Calculated properties

compound & space group & theory & calculated smallest direct gap [eV] \\
\hline
O$_{4}$SbY & I4$_{1}$/amd, tetragonal & r2SCANh & 4.150 \\